Simulation summary

According to r²SCAN, cadmium substituting for indium (Cd_{In}) in hexagonal InCu [#194] (1 in every 12 substituted) has a unit-cell edge length a of 7.769 Å, a c of 4.236 Å, a ⟨d⟩ from the doped site to its 6 NNs of 2.766 Å and a relative change in mean atomic volume of -0.449 %.

At the PBEsol level, a neutral Li-on-Ti antisite in Li2TiO3 [C2/c] (36-atom cell) shows a total spin magnetic moment of the cell of 2.995 μ_B and a largest local magnetic moment (spin contribution) of 0.378 μ_B.

At the HSE06 level, a neutral vacant antimony site (Vac_{Sb}) (5-fold site) in tetragonal SnPd4Ba2Sb3 [#115] (30-atom host supercell, chemical potentials taken from the elemental phases) (remark: doubtful: it includes the strain energy of another functional's geometry) shows a defect formation energy of 1.9 eV.

According to r²SCAN, germanium substituting for silicon (Ge_{Si}) in orthorhombic Sc2SiS [#63] (1 in every 8 substituted) has a unit-cell edge length a of 3.815 Å, a length of lattice vector b of 20.33 Å, a c of 3.706 Å, a ⟨d⟩ from the doped site to its 9 NNs of 2.742 Å and a relative change in mean atomic volume of 0.386 %.

According to r²SCAN, the (100) surface of monoclinic Rh2AsBi [#14] (7.6 Å slab) has a work function Φ of 4.4 eV.

At the r²SCAN level, indium substituting for cadmium (In_{Cd}) (site 3 of 3) in monoclinic Zn4HgCd3S8 [#6] (1 in every 6 substituted) shows a unit-cell edge length a of 6.922 Å, a length of lattice vector b of 3.968 Å, a c of 13.37 Å, a ⟨d⟩ from the doped site to its 4 NNs of 2.482 Å and a relative change in mean atomic volume of 0.962 %.

According to LDA, aluminum substituting for magnesium (Al_{Mg}) in hexagonal PbMgSSe [#187] (doped with 12.5% aluminum, biaxially strained by +1.6% in the ordered crystal's own (0001) plane) has a calculated widest gap in the density of states around E_F of 0.348 eV and a calculated energy gap between occupied and unoccupied states of 0.000 eV.

According to GW (G0W0 from HSE06), α-Zn3P2 [#137] has a calculated widest gap in the density of states around E_F of 1.303 eV and a calculated energy gap between occupied and unoccupied states of 1.303 eV. Measurements on it find a band gap of 1.5 eV.

At the HSE06 level, the (11-20) surface of rhombohedral AgTi3S6 [#148] (8.8 Å slab) shows a calculated VBM–CBM gap of 0.0 eV.

According to r2SCAN+D3(BJ), the (110) surface of tetragonal Rh5HfY4 [#123] (9.4 Å slab) has a surface formation energy of 1.7 J m⁻².

According to PBEsol, oxygen substituting for carbon (O_{C}) in tetragonal TaTiC2 [#141] (1 in every 16 substituted) has a mean density of states in a window of roughly ±0.4 eV centred on E_F of 0.275 states/eV per atom.

At the HISS+SOC level, a film with its surfaces parallel to the (100) planes of Al3IrLa (with a thickness of about 9 Å) shows a work function Φ of 3.9 eV.

According to HSE06, tetragonal SnYLa2 [#123] has a mean density of states in a window of roughly ±0.4 eV centred on E_F of 0.990 states/eV per atom, a polycrystalline shear modulus in the Voigt-Reuss-Hill approximation of 28.09 GPa, a Young's modulus (Voigt–Reuss–Hill average) of 69.94 GPa, an elastic constant C11 of 75.94 GPa, an elastic constant C12 of 22.25 GPa and an elastic constant C13 of 34.90 GPa.

At the HSEsol level, the (100) surface of tetragonal Y4N3 [#139] (4.9 Å slab) shows a mean density of states in a window of roughly ±0.2 eV centred on E_F of 0.593 states/eV per atom.

According to r²SCAN, rhombohedral BiSn3LiTe5 [#160] has a hole conductivity effective mass (directional harmonic mean) of 0.526 m0.

At the PBEsol level, monoclinic Si5C2Sn3 [#8] shows a mean density of states in a window of roughly ±0.4 eV centred on E_F of 0.233 states/eV per atom.